formula & space group & functional & result \\
\hline
Sc$_{2}$Hg$_{9}$Ge$_{4}$F$_{24}$ & No. 147 & r²SCAN+D4 & energy width ΔE of the transparent range above the lowest plasmon resonance 3.03 eV; visible light transmission (VLT) at 10 nm film thickness 86 %; hyperbolic bandwidth 2.19 eV; CIELAB chroma 6; perceptual lightness L* 81; CIELAB a* -1 \\
Be$_{4}$MgSe$_{5}$ (20$\bar{1}$) surface & No. 4 & r²SCAN+rVV10 & E$_{surf}$ 0.6 J m-2 \\